{"compound": "Mn2FePt5", "space_group": "P4/mmm", "method": "DFT (r2SCAN)", "ρ_calc [g cm⁻³]": 16.17, "energy relative to competing phases [meV atom⁻¹]": 12, "E_coh [eV per atom]": 5.46, "DOS(E_F) [per eV per atom]": 0.37}
{"compound": "strontium tin oxide (Sr₄SnO₆)", "space_group": "R3̄c, No. 167", "method": "DFT (r2SCAN)", "ρ_calc [g cm⁻³]": 5.51, "energy relative to competing phases [meV atom⁻¹]": 25, "E_coh [eV per atom]": 5.24}
{"compound": "Ir₃Sb₃Te₈", "space_group": "Cmcm, No. 63", "method": "DFT (r2SCAN)", "ρ_calc [g cm⁻³]": 7.55, "E_coh [eV per atom]": 3.60, "DOS(E_F) [per eV per atom]": 0.216}
{"compound": "Sb₃Te₄", "space_group": "R3̄m, No. 166", "method": "r2SCAN+D4", "ρ_calc [g cm⁻³]": 6.45, "energy relative to competing phases [meV atom⁻¹]": 67, "DOS(E_F) [per eV per atom]": 0.51}